DFT results

At the PBEsol level, F diffusion along the (10-11)[1-210] symmetric tilt grain boundary in hcp Ru (remark: the same calculation in r2SCAN missed its lab check) shows a segregation energy relative to the most stable site in bulk Ru (negative = favourable) of -0.73 eV.